Simulation summary

Sb4SSe3Te2 in R3m, -1% biaxial strain in the (0001) plane; rev-vdW-DF2; E<sub>strain</sub> 1.514 meV/atom; direction-averaged in-plane stress σ<sub>ip</sub> (positive for tension) -0.842 GPa
Rb2AgTlF6 in C2/m, +2% uniaxial strain along [100]; r2SCAN; E<sub>strain</sub> 0.520 meV/atom; uniaxial normal stress (compression negative) 0.554 GPa
Ge4SiC in P3m1, -3% biaxial strain in the (0001) plane; PET-MAD-S 1.6 (machine-learned potential); E<sub>strain</sub> 18.34 meV/atom; direction-averaged in-plane stress σ<sub>ip</sub> (positive for tension) -5.491 GPa
monoclinic W<sub>4</sub>S<sub>3</sub>Se<sub>5</sub> in Pm, No. 6, -1.6% biaxial strain in the (001) plane; PET-MAD-S 1.6+D3(BJ) (machine-learned potential); E<sub>strain</sub> 8.343 meV/atom; direction-averaged in-plane stress σ<sub>ip</sub> (positive for tension) -4.291 GPa
triclinic C<sub>8</sub>H<sub>14</sub>O<sub>4</sub> in P1, No. 1, -1% biaxial strain in the (010) plane; MACE-MPA-0+D3(BJ) (machine-learned potential) (remark: doubtful: it relaxed to a cell whose proportions differ from the given one's by over 8%); E<sub>strain</sub> 0.144 meV/atom; direction-averaged in-plane stress σ<sub>ip</sub> (positive for tension) -0.241 GPa
hexagonal Y<sub>3</sub>Ni<sub>2</sub>Ag<sub>3</sub> intermetallic in P-62m, No. 189, +1% biaxial strain in the (0001) plane; PET-OMAD-S (machine-learned potential); E<sub>strain</sub> 1.226 meV/atom; direction-averaged in-plane stress σ<sub>ip</sub> (positive for tension) 1.011 GPa
GeSb6S10 in R-3m, -3% biaxial strain in the (0001) plane; r²SCAN+rVV10; E<sub>strain</sub> 16.91 meV/atom; direction-averaged in-plane stress σ<sub>ip</sub> (positive for tension) -3.870 GPa
orthorhombic FePtPdNi intermetallic in Pmm2, No. 25, -2.4% biaxial strain in the (100) plane; MACE-MPA-0 (machine-learned potential); E<sub>strain</sub> 14.21 meV/atom; direction-averaged in-plane stress σ<sub>ip</sub> (positive for tension) -7.301 GPa
Ca3GeO5 in P-43m, -1.5% biaxial strain in the (001) plane; vdW-DF2; E<sub>strain</sub> 1.677 meV/atom; direction-averaged in-plane stress σ<sub>ip</sub> (positive for tension) -1.272 GPa
tetragonal Mg<sub>2</sub>ZnO<sub>3</sub> (magnesium zinc oxide) in I4/mmm, No. 139, +0.5% biaxial strain in the (100) plane; LDA; E<sub>strain</sub> 0.538 meV/atom; direction-averaged in-plane stress σ<sub>ip</sub> (positive for tension) 1.853 GPa
tetragonal PbGeSi<sub>4</sub>N<sub>8</sub> in I-4, No. 82, +1.5% shear strain between [100] and [001]; GFN1-xTB (tight binding); E<sub>strain</sub> 0.759 meV/atom; shearing stress (τ) 1.391 GPa
orthorhombic Mg<sub>8</sub>SeTe<sub>7</sub> in Pmm2, No. 25, +1.5% uniaxial strain along [010]; CHGNet 0.3.0 (machine-learned potential); E<sub>strain</sub> 0.451 meV/atom; uniaxial normal stress (compression negative) 0.276 GPa
hexagonal YRu<sub>3</sub>Si<sub>2</sub> (yttrium ruthenium silicide) in P6/mmm, No. 191, +2% biaxial strain in the (10-10) plane; PET-MAD-S 1.6 (machine-learned potential); E<sub>strain</sub> 13.02 meV/atom; direction-averaged in-plane stress σ<sub>ip</sub> (positive for tension) 6.657 GPa
triclinic SrCaMg<sub>4</sub>Al<sub>4</sub>N<sub>8</sub> in P1, No. 1, +0.75% biaxial strain in the (001) plane; vdW-DF2; E<sub>strain</sub> 1.048 meV/atom; direction-averaged in-plane stress σ<sub>ip</sub> (positive for tension) 1.843 GPa
orthorhombic HMnOI in Pmc2<sub>1</sub>, No. 26, -3% biaxial strain in the (010) plane, other dimensions held; r2SCAN (remark: doubtful); E<sub>strain</sub> 10.41 meV/atom
Cs2FeBrF6 in I4/mmm, +2.4% uniaxial strain along [110]; MACE-MPA-0 (machine-learned potential); E<sub>strain</sub> 1.113 meV/atom; uniaxial normal stress (compression negative) 0.692 GPa
rhombohedral Ta<sub>2</sub>WB<sub>6</sub> (tantalum tungsten boride) in R-3m, No. 166, +2% uniaxial strain along [11-20], other dimensions held; PET-OMat-S (machine-learned potential); E<sub>strain</sub> 6.198 meV/atom; uniaxial normal stress (compression negative) 10.62 GPa
hexagonal Fe<sub>3</sub>Ge, -2.4% biaxial strain in the (0001) plane; SevenNet-0 (machine-learned potential); E<sub>strain</sub> 13.05 meV/atom; direction-averaged in-plane stress σ<sub>ip</sub> (positive for tension) -7.962 GPa
monoclinic Mn<sub>4</sub>PAs<sub>3</sub> in Pm, No. 6, +1.2% uniaxial strain along [001]; MACE-MPA-0 (machine-learned potential); E<sub>strain</sub> 1.204 meV/atom; uniaxial normal stress (compression negative) 2.337 GPa
vysotskite (palladium monosulfide) in P4<sub>2</sub>/m, No. 84, +2.4% uniaxial strain along [100]; BEEF-vdW; E<sub>strain</sub> 2.804 meV/atom; uniaxial normal stress (compression negative) 2.158 GPa
PdCo2Sn4 in C2/m, +1.6% biaxial strain in the (100) plane; MACE-MPA-0 (machine-learned potential); E<sub>strain</sub> 5.234 meV/atom; direction-averaged in-plane stress σ<sub>ip</sub> (positive for tension) 2.719 GPa
tetragonal K<sub>2</sub>TeBrCl<sub>5</sub> in I4mm, No. 107, -1.2% uniaxial strain along [100]; PET-OMat-S (machine-learned potential); E<sub>strain</sub> 0.235 meV/atom; uniaxial normal stress (compression negative) -0.186 GPa
monoclinic Ge<sub>4</sub>Sn<sub>4</sub>S<sub>2</sub>Te<sub>5</sub>Se in P2/m, No. 10, -1.5% biaxial strain in the (001) plane; r2SCAN; E<sub>strain</sub> 3.425 meV/atom; direction-averaged in-plane stress σ<sub>ip</sub> (positive for tension) -1.331 GPa
Ir7Al3 in C2/m, -2% biaxial strain in the (010) plane; PET-OMat-S (machine-learned potential); E<sub>strain</sub> 13.55 meV/atom; direction-averaged in-plane stress σ<sub>ip</sub> (positive for tension) -8.217 GPa